Computed values

A surface O atom (bonded to 3 Al, and to Zr of the adsorbate; 0.1 Å below the adsorbate-free surface's top heavy atom; one of 3 alike) beside intact adsorbed Zr(NMe2)4 on bare α-Al2O3(0001) (coverage 0.73 per nm²) was studied in PBEsol ΔSCF on r²SCAN+rVV10 geometries (remark: its lab check passed, but had no case like this), where its O 1s core-electron binding energy (CEBE) from the adsorbate-free substrate's vacuum level on a scale anchored to one measured line equals 535.79 eV and its O 1s core-level shift with respect to the substrate line equals 0.33 eV.

A surface O atom (bonded to Si, and to Mo of the adsorbate; level with the adsorbate-free surface's top heavy atom) beside the adsorbed product of the step O-MoOCl3* + H → O-MoOCl2* + HCl (earlier: MoOCl4 binds at O-H and loses Cl as HCl) on silanol-terminated SiO2 (α-cristobalite, (101) face) with 4.9 single ≡Si–OH sites per nm² (coverage = 0.61/nm2) was studied in r²SCAN ΔSCF on r²SCAN+rVV10 geometries (remark: its lab check passed, but had no case like this; the product may have lower forms), where its O 1s core-electron binding energy (CEBE) from the adsorbate-free substrate's vacuum level on a scale anchored to one measured line equals 536.99 eV, its O 1s core-level shift with respect to the substrate line equals -0.98 eV, its ΔBE_initial(O 1s) vs. substrate peak equals -0.15 eV and its ΔBE_final(O 1s) vs. substrate peak equals -0.83 eV.